## MnW2Se2S4 (space group Pc, #7)
r2SCAN+rVV10 shifted to the HSE06 gap results
refractive index n at 589 nm for polarisation normal to (100): 3.25
refractive index n along [010] at λ = 589 nm: 4.65
index of refraction for c-polarized light (589 nm): 4.94

## Si3C (space group P-4m2, #115)
HSE06 results
computed band gap: 0.00 eV

## Ta2NbSe4S2 (space group P3m1)
r2SCAN+rVV10 results
computed band gap: 0.00 eV

## CaPd2Si3 (space group C2/m, #12)
r2SCAN results
computed band gap: 0.00 eV